Calculated properties

Calculations on rhombohedral C3 Si4 Sn3 in R3m (+3% biaxial strain in the (0001) plane) with PBEsol yield a mean in-plane stress, positive in tension of 4.006 GPa.

Calculations on orthorhombic La4 O4 Se3 in Amm2 (-2.4% biaxial strain in the (010) plane) with r²SCAN yield a mean in-plane stress, positive in tension of -3.751 GPa.